DFT results

* reaction Co(Me-amd)2(g) + 2 SiH3N(CH3)2(g) → CoSi2(s) + 2 CH3CHNCH3(g) + 2 CH3NCH2(g) + 2 HCN(g) + 5 H2(g), Me-amd: N,N'-dimethylacetamidinate: ωB97M-V with measured sublimation enthalpies and rev-vdW-DF2's formation energy of the solid (remark: this method missed its lab check) reaction enthalpy at 298 K 3.18 eV